{"formula": "BSe", "sg": "R-3m", "case": "at 1 GPa", "xc": "HSE06+D3", "V/N [Å^3/atom]": 15.8}
{"formula": "MgLiCuSnSTe3", "sg": "P1", "xc": "SevenNet-0 (machine-learned potential)", "lowest optical phonon frequency at Γ (imaginary shown as negative) [1/cm]": 47.18}
{"formula": "GaAl6N4As3", "sg": "R3m", "xc": "BEEF-vdW", "calculated bandgap [eV]": 0.00}
{"formula": "LuHBrI", "sg": "P-3m1", "xc": "MS-B86bl", "electron effective mass m* [mₑ]": 0.76}